DFT results

Within DFT-PBEsol, tetragonal indium vanadate [I4$_1$/a] is found to have a formation energy per atom of -2.0 eV atom⁻¹.
Within DFT (r2SCAN), monoclinic Sr$_3$MgCo$_2$O$_6$ [C2] (remark: not the ground state) is found to have a formation energy per atom of -2.3 eV atom⁻¹.
orthorhombic ZnSn$_5$ [Cmmm] was studied in PET-OMat-S (machine-learned potential) (remark: doubtful: it relaxed to a cell whose proportions differ from the given one's by over 8%), where its formation energy per atom equals 0.1 eV atom⁻¹.
NbPtMo2S8 [P-6m2] was studied in MACE-MPA-0 (machine-learned potential) (remark: doubtful: it includes the strain energy of another functional's geometry), where its formation energy per atom equals -0.6 eV atom⁻¹.
hexagonal Ba$_2$PtCuSb$_2$ [P$\bar{6}$m2] was studied in DFT (r2SCAN), where its formation energy per atom equals -1.0 eV atom⁻¹.
Within PET-MAD-S 1.6 (machine-learned potential), Y3PdAl5 [P-62m] is found to have a formation energy per atom of -0.7 eV atom⁻¹.
tetragonal MgB$_2$S$_4$ [I4/m] was studied in DFT (LDA), where its formation energy per atom equals -0.8 eV atom⁻¹.
monoclinic LaZnHfAs$_3$ [P2$_1$/m] was studied in hybrid DFT (HSE06), where its formation energy per atom equals -1.1 eV atom⁻¹.
orthorhombic Sn$_2$CP$_4$ [Aea2] was studied in DFT-PBEsol, where its formation energy per atom equals 0.4 eV atom⁻¹.
Within hybrid DFT (HSE06), orthorhombic FeGa$_2$ [Pmmm] is found to have a formation energy per atom of -0.1 eV atom⁻¹.
Within RPA@r2SCAN, Ti2MoNi [P4/mmm] is found to have a formation energy per atom of -0.2 eV atom⁻¹.
Within PET-MAD-S 1.6 (machine-learned potential), Ti3W3Al2C4 [P3m1] is found to have a formation energy per atom of -0.6 eV atom⁻¹.